DFT results

Within PBEsol, GdNiPd3In (space group R3m) is found to have a net magnetic moment μ of 1.16 Bohr magnetons per atom.